Q: What does r2SCAN give for a single praseodymium impurity atom in Hf₃Zr₂N₄ (space group No. 12)?
A: The heat of solution of Pr is 1.49 eV, the heat of solution of Pr at saturation is 1.49 eV and the change of volume by one atom of Pr is 8.4 Å³.